Calculated properties

model SiOCH: methylated a-SiO2, 2.8 Si-CH3 nm⁻², 1.4 OH nm⁻², reaction O-H* + HfCp(OMe)3 → O-Hf(C5H5)(OMe)2* + MeOH (HfCp(OMe)3 = (cyclopentadienyl)trimethoxohafnium), 1.45 nm² surface unit cell / HSE06-D3(BJ)//r2SCAN+rVV10 (remark: r2SCAN+rVV10 missed its lab check on barriers; one patch of a glass that a learned potential made; the slab may have a lower form) / reaction barrier from the adsorbed state: 0.30 eV / energy of the transition state with respect to the separated reactants: -0.84 eV
Si(100)(2×1)-H, one H atop each dimer atom, etch step Cl(g) → Cl (on its neighbour Si), with none of the surface's bonds parted (the first reaction of Cl• near the Si-Si back bond of (*Si)2SiCl2; once the site has reacted with 1 HCl), surface unit cell of 1.18 nm² / r2SCAN+rVV10 (remark: this method missed its lab check on barriers; a barrierless path may exist; a structure isn't fully relaxed; another bond may react more easily; its electronic state is in doubt; semilocal DFT tends to lower or remove radicals' barriers; the etchant has already bound at the start; the saddle may be that of another motion) / energy barrier from the start of the reaction path: 0.10 eV